First-principles data

| compound | space group | case | functional | result |
|---|---|---|---|---|
| Lu1 Pt1 | Cmcm | (010)-oriented surface | PBE | E_vac − EF 3.26 eV |
| Al1 In1 S3 | Cmc2_1 | - | PBE0 | Eg (PBE0) 3.73 eV |